Simulation summary

Hf4Nb4ZnIn (Cmmm) by PET-OMat-S (machine-learned potential) => formation energy per atom -0.1 eV atom⁻¹
Ba2SrMgAg2 (I4/mmm) by DFT-PBEsol => average volume per atom 33 Å^3/atom
Ba3Sr (P4/mmm) by DFT-r2SCAN => average volume per atom 63 Å^3/atom
ferroelectric LiTaO3 (R3c), at 10 GPa by DFT-r2SCAN (remark: without LO-TO splitting) => ω_max(Γ) 946 1/cm
InSiP (R3m) by DFT-r2SCAN => formation energy per atom -0.2 eV atom⁻¹
V (Im-3m), +1.5% uniaxial strain along [111] by DFT-r2SCAN (remark: doubtful: the average over energy may be far from the value at the Fermi level itself, and can even change the other way) => density of states within about 0.2 eV of the Fermi energy 1.698 states/eV per atom
Na2ZnO2 (I4/mmm) by DD-r²SCANH => calculated min. direct gap 4.731 eV
MgCu2GeTe4 (I-42m), ε_biax = +4.5% in the (001) plane by DFT-r2SCAN => average volume per atom 29 Å^3/atom
KRbMg2Ag2Te4 (C222) by SevenNet-l3i5+D3(BJ) (machine-learned potential) => G_H 8.79 GPa, Young's modulus E in the Hill approximation 23.46 GPa, Γ-point frequency of the computational cell's topmost phonon branch 235.7 1/cm, mixing energy relative to RbMgAgTe2 and KMgAgTe2 in the I-4m2 structure 0.823 meV atom⁻¹, Hill-averaged Poisson ratio 0.334, longitudinal wave speed c_L in a polycrystal 2.668 km/s
ZnTe (F-43m) by DFT (LDA) (remark: doubtful) => orientationally averaged electronic relative permittivity ε_r,∞ 9.158, directionally averaged long-wavelength refractive index 3.026; vs lab value: electronic permittivity = 7.28 (300 K), refractive index = 3.1 (single crystal, at 590 nm)
Hf3Zn2In (P4/mmm), -0.5% uniaxial strain parallel to [001] by DFT-r2SCAN (remark: without LO-TO splitting) => ω_max(Γ) 185 1/cm
BeCdSe2 (P-4m2), ε_biax = -0.5% in the (001) plane by WC => elastic strain energy 0.280 meV atom⁻¹, half-trace of the in-plane stress tensor (compression negative) -0.389 GPa
Cd2AsBr (I-42d) by PBEsol+D3 => formation energy per atom -0.4 eV atom⁻¹
Cu2CdGeTe4 (I-42m), under 1.5 GPa by DFT-PBEsol => average volume per atom 27 Å^3/atom
Zn4TaPN6 (Cm), using the Zn4AsPN6 cell parameters by MACE-MPA-0 (machine-learned potential) (remark: without LO-TO splitting) => ω_max(Γ) 859 1/cm
Au3BiTe4 (C2/m) by HISS => calculated band gap 0.0 eV
2H-ScCuO2 (P63/mmc), +2.25% shear strain between [0001] and [11-20] by DFT-PBEsol (remark: doubtful: differences from other cells or methods may come from unequal k-meshes, smearings or other settings) => average lattice thermal conductivity at 300 K 17.64 W/(m·K), κ_lat ⊥ c at 300 K 15.55 W/(m·K), c-axis lattice thermal conductivity at 300 K 21.81 W/(m·K), isotopically pure lattice thermal conductivity κ_pure at 300 K, averaged over x, y and z 17.98 W/(m·K)
Ca2LaSe3 (Immm) by DFT-HSE06 => average volume per atom 27 Å^3/atom
ordered AlAs0.6Sb0.4 (I-4m2) by PET-OMAD-S+D3(BJ) (machine-learned potential) => formation energy per atom -0.2 eV atom⁻¹
B4PAsSb2 (Pmm2), under 6 GPa by rev-vdW-DF2 (remark: without LO-TO splitting) => ω_max(Γ) 720 1/cm
ZrV3C4 (Pmmm) by PET-OMat-S (machine-learned potential) => average volume per atom 10 Å^3/atom
AgAu2AsS4 (I-42m) by HISS+SOC => calculated band gap 0.6 eV
ordered Ge1.5Sn0.5O3 (R-3) by v2-sregTM => orientationally averaged effective hole mass (harmonic average) 1.715 m₀
CsKH2Cl4 (I422) by SevenNet-0+D3(BJ) (machine-learned potential) (remark: without LO-TO splitting) => ω_max(Γ) 809 1/cm